Computed values

With r2SCAN with HSE06 band edges, we obtain for H at an interstitial site (Hᵢ) in MgZrIrIn in F4̄3m, cubic (growth conditions giving the lowest defect formation energy) a ΔHf (EF = E_VBM + Eg/2) of 1.16 eV. Calculations on a (010) slab of Pd₄Ge in Cmmm, orthorhombic (outermost layer 2 Pd, subsurface Ge) with r²SCAN yield a WF of 4.87 eV.